Computed values

PBEsol on HSE06 geometries run on wurtzite AlN, nearest-neighbor Zr_Al–Y_Al pair, charge 0, spin 1/2, about Cs symmetry, nucleus: Al with 4 N at 1.82 to 1.91 Å, 3.29 Å from the atom with the most spin, mean of 2 alike (remark: the isotropic part lacks core polarization) finished: isotropic hyperfine parameter a for ²⁷Al = 5.22 MHz, b(²⁷Al) = (A∥ − A_iso)/2 = 1.05 MHz